Simulation summary

At the BEEF-vdW on rescaled rev-vdW-DF2 geometries level, subsurface F interstitial in Si/Ti-terminated C54-TiSi2(131) (axes a < b < c, the most weakly bound atom of an adsorbed layer of 5.4 F atoms/nm² (4 per cell), with the others left on the surface, most stable site 2.15 to 4.3 Å deep) (remark: the same calculation in rev-vdW-DF2 missed its lab check on pure metals; metastable, as a structure with a displaced host atom lies lower) shows an energy relative to the adsorbed state F* of 3.25 eV.

At the r²SCAN+rVV10 on rescaled rev-vdW-DF2 geometries level, subsurface interstitial F in stepped Rh(211) (fluorine overlayer of 5.6 atoms/nm² (4 per cell), most loosely bound atom at its most stable interstitial site 2.15–4.3 Å deep, others left adsorbed) (remark: the same calculation in rev-vdW-DF2 missed its lab check on pure metals; the slab may have a lower magnetic state) shows an energy relative to the adsorbed state F* of 4.76 eV.

According to BEEF-vdW on rescaled rev-vdW-DF2 geometries, subsurface interstitial F in stepped Mo(321) (fluorine overlayer of 10.8 atoms/nm² (6 per cell), most loosely bound atom at its most stable interstitial site 2.15–4.3 Å deep, others left adsorbed) (remark: the same calculation in rev-vdW-DF2 missed its lab check on pure metals) has an energy relative to the adsorbed state F* of 5.25 eV.

According to r²SCAN+rVV10 on rescaled rev-vdW-DF2 geometries, subsurface interstitial F under the Co/Si-terminated CoSi(100) surface (1.3 F atoms/nm², most stable site up to 2.15 Å deep) (remark: the same calculation in rev-vdW-DF2 missed its lab check on pure metals; the slab may have a lower magnetic state) has an energy relative to the adsorbed state F* of 5.35 eV.

At the rev-vdW-DF2 level, subsurface interstitial F under the Si/Ti-terminated Ti5Si3(0001) surface (the most weakly bound atom of an adsorbed layer of 4.2 F atoms/nm² (2 per cell), with the others left on the surface, most stable site up to 2.15 Å deep) (remark: this method missed its lab check on pure metals; run without spin, though it may be magnetic) shows an energy relative to the adsorbed state F* of 0.69 eV.

At the rev-vdW-DF2 level, subsurface F interstitial at the Si-terminated (112) surface of tetragonal WSi2 (F adlayer at 4.8 at./nm² (4 at./cell), most weakly held atom buried at its energetically preferred site no more than 2.15 Å down, rest of the layer still on the surface) (remark: this method missed its lab check on pure metals; a host atom moved far off its site) shows an energy relative to the adsorbed state F* of 3.93 eV.

According to BEEF-vdW on rescaled rev-vdW-DF2 geometries, subsurface interstitial F under the Si-terminated TaSi2(10-12) surface (the most weakly bound atom of an adsorbed layer of 9.8 F atoms/nm² (10 per cell), with the others left on the surface, most stable site up to 2.15 Å deep) (remark: the same calculation in rev-vdW-DF2 missed its lab check on pure metals; the layer reconstructs the surface, and other reconstructions may be lower; metastable, as a structure with a displaced host atom lies over 1 eV lower; reference state: metastable, as a structure with a displaced host atom lies lower) has an energy relative to the adsorbed state F* of 3.14 eV.